[transition-state theory on r2SCAN+rVV10] amorphous Si3N4 with 4.3 NH2 and 4.3 NH per nm², reaction N-H* + SiH2(NEt2)2 → N-SiH2(NEt2)* + HNEt2 (SiH2(NEt2)2 = bis(diethylamino)silane), 2.33 nm² cell, gas at 10 Pa (remark: this method missed its lab check on sticking probabilities; its edge-sharing tetrahedra may be unusually reactive; one patch of a glass that a learned potential made; the slab has a lower form): Arrhenius activation energy of the reaction from the adsorbed state (250 °C) = 1.27 eV, log10 of the prefactor of the reaction from the adsorbed state in s⁻¹ (250 °C) = 11.5, log10 of the rate constant of the reaction from the adsorbed state in s⁻¹ (250 °C) = -0.7, log10 of the reverse rate constant in s⁻¹ (250 °C) = -2.1, log10 of the reaction probability per collision (250 °C) = -11.9
[transition-state theory on r2SCAN+rVV10] amorphous SiO2 with 4.1 OH per nm², reaction O-H* + benzaldehyde → O-(benzaldehyde·H)*, 1.45 nm² cell, gas at 10 Pa (remark: this method missed its lab check on sticking probabilities; one patch of a glass that a learned potential made; the slab has a lower form): Arrhenius activation energy of the reaction from the adsorbed state (250 °C) = 1.49 eV, log10 of the prefactor of the reaction from the adsorbed state in s⁻¹ (250 °C) = 12.9, log10 of the rate constant of the reaction from the adsorbed state in s⁻¹ (250 °C) = -1.4, log10 of the reverse rate constant in s⁻¹ (250 °C) = 3.7, log10 of the forward rate per site in s⁻¹, ignoring the reverse reaction (250 °C) = -3.7
[transition-state theory on optB88-vdW//r2SCAN+rVV10] bare ruthenium(0001), reaction TaCl5 → TaCl4* + Cl* at a full inhibitor layer of aniline (bound by aniline → C6H6N* + ½ H2; 1.9 per nm²), 1.57 nm² slab cell, gas phase at 10 Pa (remark: not checked against measurements; a higher saddle may lie on the way; the inhibitors move aside, over an unknown barrier; with estimated vibrations): Arrhenius activation energy of the reaction from the adsorbed state (400 °C) = 0.17 eV, log10 of the rate constant of the reaction from the adsorbed state in s⁻¹ (400 °C) = 12.0, log10 of the reverse rate constant in s⁻¹ (400 °C) = 9.1, log10 of the forward rate per site in s⁻¹, ignoring the reverse reaction (400 °C) = 4.0
[transition-state theory on ωB97M-V//r2SCAN+rVV10] amorphous Al2O3 film surface with an areal OH density of 7.2/nm², reaction [C5H7O2]* + Ru(EtCp)2 → EtCp* + [C5H7O2]Ru(EtCp)* (Ru(EtCp)2 = bis(ethylcyclopentadienyl)ruthenium) at a full inhibitor layer of acetylacetone (enol) (bound by Hacac + OH* → C5H7O2* + H2O; 3.6 per nm²), 1.11 nm² slab cell, gas phase at 10 Pa (remark: not checked against measurements; a surface atom is drawn up, over an unknown barrier; crowded by its periodic images; from a constrained structure, not a true saddle; one patch of a glass that a learned potential made; the slab has a lower form; with estimated vibrations): Arrhenius activation energy of the reaction from the adsorbed state (250 °C) = 4.43 eV, log10 of the rate constant of the reaction from the adsorbed state in s⁻¹ (250 °C) = -30.8
[transition-state theory on rev-vdW-DF2//r2SCAN+rVV10] amorphous HfO2 film surface with an areal OH density of 6.7/nm², reaction [C5H13O2Si]* + HfCp(NMe2)3 → NMe2* + [C5H13O2Si]Hf(C5H5)(NMe2)2* (HfCp(NMe2)3 = (cyclopentadienyl)tris(dimethylamido)hafnium) at a full inhibitor layer of trimethoxy(propyl)silane (bound by Si(nPr)(OMe)3 + H* → SiC5H13O2* + CH4O; 2.5 per nm²), 1.19 nm² slab cell, gas phase at 10 Pa (remark: not checked against measurements; from a constrained structure, not a true saddle; one patch of a glass that a learned potential made; with estimated vibrations): Arrhenius activation energy of the reaction from the adsorbed state (250 °C) = 3.25 eV, log10 of the rate constant of the reaction from the adsorbed state in s⁻¹ (250 °C) = -23.2, log10 of the reaction probability per collision (250 °C) = -37.5
[transition-state theory on optB88-vdW//r2SCAN+rVV10] bare W(110), reaction TaCl5 → TaCl4* + Cl* at a full inhibitor layer of aniline (bound by aniline → C6H6N* + ½ H2; 2.0 per nm²), less one molecule per cell,, 1.48 nm² cell, gas at 10 Pa (remark: not checked against measurements; the inhibitors move aside, over an unknown barrier; with estimated vibrations): Arrhenius activation energy of the reaction from the adsorbed state (400 °C) = 0.10 eV, log10 of the rate constant of the reaction from the adsorbed state in s⁻¹ (400 °C) = 12.5, log10 of the reverse rate constant in s⁻¹ (400 °C) = 12.7, log10 of the forward rate per site in s⁻¹, ignoring the reverse reaction (400 °C) = 4.0
[transition-state theory on r2SCAN+rVV10] bare copper(110), reaction SiMe3(NMe2) → C5H14NSi* + H* (by C-H scission; SiMe3(NMe2) = (dimethylamino)trimethylsilane), 1.08 nm² slab cell, gas phase at 10 Pa (remark: this method missed its lab check on sticking probabilities): Arrhenius activation energy of the reaction from the adsorbed state (250 °C) = 0.85 eV, log10 of the prefactor of the reaction from the adsorbed state in s⁻¹ (250 °C) = 12.0, log10 of the rate constant of the reaction from the adsorbed state in s⁻¹ (250 °C) = 3.8, log10 of the reverse rate constant in s⁻¹ (250 °C) = 3.2, log10 of the reaction probability per collision (250 °C) = -2.5
[transition-state theory on optB88-vdW//r2SCAN+rVV10] TiN(100) (clean surface), reaction Ru(EtCp)2 → C14H17Ru* + H* (by C-H scission, on the surface's metal atoms; Ru(EtCp)2 = bis(ethylcyclopentadienyl)ruthenium) at a full inhibitor layer of trimethoxy(propyl)silane (bound by Si(nPr)(OMe)3 → SiC5H13O2* + CH3O*; 1.7 per nm²), less one molecule per cell,, 1.78 nm² slab cell, gas phase at 10 Pa (remark: not checked against measurements; a higher saddle may lie on the way; from a constrained structure, not a true saddle; its electronic state is in doubt; other bonds change too; with estimated vibrations): Arrhenius activation energy of the reaction from the adsorbed state (250 °C) = 1.09 eV, log10 of the rate constant of the reaction from the adsorbed state in s⁻¹ (250 °C) = 3.0, log10 of the reverse rate constant in s⁻¹ (250 °C) = 12.9, log10 of the reaction probability per collision (250 °C) = -5.3